IrCo2Ga (F-43m, no. 216) by PBEsol => heat of formation -0.1 eV atom⁻¹
Sc3Co2Pd (P4/mmm, no. 123) by LDA (remark: doubtful: it includes the strain energy of another functional's geometry) => heat of formation -0.5 eV atom⁻¹
CsPdBr3 (C2/m, no. 12) by r²SCAN+SOC (remark: doubtful: it includes the strain energy of another functional's geometry) => heat of formation -1.2 eV atom⁻¹
Nb8ReWMo2 (C2/m, no. 12) by PBEsol => heat of formation -0.1 eV atom⁻¹
Ba3SrNb2O9 (P-3m1) by MACE-MPA-0 (machine-learned potential) => heat of formation -3.0 eV atom⁻¹
ordered SrMg0.5Zn0.5 (Fm-3m, no. 225) by SevenNet-0 (machine-learned potential) => heat of formation -0.1 eV atom⁻¹
Sc2HfCu (P4/mmm) by r²SCAN+SOC (remark: doubtful: it includes the strain energy of another functional's geometry) => heat of formation -0.1 eV atom⁻¹
ordered LaAs0.5Sb0.5 (P4/mmm, no. 123) by r²SCAN+D3(BJ)-ATM => heat of formation -1.6 eV atom⁻¹
V2Ti2O7 (C2/m, no. 12) by r²SCAN => heat of formation -2.9 eV atom⁻¹
TaW5Au2 (P-4m2, no. 115) by HSE06 (remark: doubtful: it includes the strain energy of another functional's geometry) => heat of formation 0.4 eV atom⁻¹
Al3Ga5C6 (Pm) by PBEsol (remark: doubtful: two programs disagree under PBEsol) => heat of formation 0.3 eV atom⁻¹
Y2GeCl2 (P-3m1, no. 164), atomically thin sheet, 1-layer slab by mBEEF (remark: doubtful: it includes the strain energy of another functional's geometry) => heat of formation -1.9 eV atom⁻¹
VFe4S4 (I4/m, no. 87) by PBEsol => heat of formation -0.5 eV atom⁻¹
Ba2Mg4AgAuSi2 (Amm2) by HSE06 (remark: doubtful: it includes the strain energy of another functional's geometry) => heat of formation -0.4 eV atom⁻¹
CsRbPdS2 (Imm2) by PET-MAD-S 1.6 (machine-learned potential) => heat of formation -1.1 eV atom⁻¹
ordered BaCaCdAs0.5P0.5Bi (Cm, no. 8) by SevenNet-0 (machine-learned potential) => heat of formation -0.9 eV atom⁻¹